Computed values

With r2SCAN ΔSCF, we obtain for As_{Ga} in zinc-blende GaAs (charge 0, atom: As with 4 As at 2.57 to 2.61 Å, part of the defect) (remark: such values missed their lab check; one k-point can split like atoms by about 0.3 eV) an As 3d core-level shift relative to the perfect crystal of 0.75 eV, an As 3d initial-state CLS vs. defect-free bulk of 0.89 eV and a final-state relaxation contribution to the As 3d BE shift from the perfect-lattice value of -0.14 eV.